[r²SCAN+rVV10] strontium sulfide (100) (Fm-3m) covered by scandium antimonide (100) (Fm-3m), lattice match 2: shortest film–substrate distance = 2.65 Å, interface dipole = 0.849 eV
[r2SCAN] MnFe6CoRhPt (space group No. 99): compression modulus = 190 GPa
[PBEsol] MgZn2-type CrBe2: maximum local magnetic moment = 0.97 μB, Js = 0.00 T, Fermi-level spin polarization magnitude = 0.00 %, energy by which FM order is favored over the best competing order = -4 meV per magnetic atom
[r²SCAN+rVV10] aluminum nitride (0001)B (P6_3mc) covered by CuMnAs(110) (P4/nmm), lattice match 2: shortest film–substrate distance = 1.94 Å
[r2SCAN] Na2Bi2ZrTi3O12 (space group P4): density ρ = 6.21 g/cm³, energy above the convex hull of competing phases = 58 meV atom⁻¹, cohesive energy (E_coh) = 5.68 eV/atom
[r²SCAN+rVV10] platinum diselenide/molybdenum ditelluride vdW heterojunction: adhesion energy = 16.1 meV/Å², interlayer spacing = 3.65 Å, interface dipole = 0.167 eV
[r²SCAN+rVV10] barium titanate (110) (P4mm) covered by potassium zinc fluoride (110) (Pm-3m), lattice match 2: work of separation W_sep = 2.23 J/m2, shortest film–substrate distance = 1.94 Å, interface dipole = 0.542 eV
[r²SCAN+rVV10 with HSE06 band edges] platinum diselenide (0001) (P-3m1)/gallium nitride (0001)A (P6_3mc) interface (remark: this method failed a lab check: a barrier's change between two metals on one substrate): Schottky barrier to the conduction band = 0.131 eV, Schottky barrier to the valence band = 3.07 eV
[r2SCAN] Ta5Ga2N (space group I4/mmm): compression modulus = 204 GPa
[r²SCAN+rVV10 with HSE06 band edges] F-43m CuBr(110) on Pnma LaRhO3(001): Ev(film) - Ev(substrate) = 0.486 eV, Ec(film) - Ec(substrate) = 0.526 eV
[r²SCAN+rVV10] R-3m Y2C(0001) on Cmcm ZrGe2(010), fit 2: work of separation W_sep = 3.37 J/m2, shortest film–substrate distance = 2.85 Å, ΔΦ (film relative to the substrate) = -1.41 eV
[r²SCAN+rVV10 with HSE06 band edges] CuAl(10-1) (C2/m)/aluminum nitride (10-10) (P6_3mc) interface (remark: this method failed a lab check: a barrier's change between two metals on one substrate): Schottky barrier to the conduction band = 2.80 eV, Schottky barrier to the valence band = 2.85 eV
[r²SCAN+rVV10] 2L-MgI2 (remark: this method failed a lab check: normal stiffness): perpendicular interlayer spring constant per unit area (k⊥) = 32.5 GPa/nm
[r²SCAN+rVV10] tin monosulfide (100) (Pnma) covered by Ir2Si(100) (Pnma) (remark: this method failed a lab check: work of separation): work of separation W_sep = 2.22 J/m2
[r²SCAN+rVV10] calcium oxide (100) (Fm-3m) covered by YZn(100) (Pm-3m), lattice match 2: shortest film–substrate distance = 2.12 Å, interface dipole = 2.40 eV
[r²SCAN+rVV10] calcium fluoride (110) (Fm-3m) covered by yttrium tantalate (001) (P2/c), lattice match 2: work of separation W_sep = 1.03 J/m2, shortest film–substrate distance = 2.18 Å, interface dipole = 2.04 eV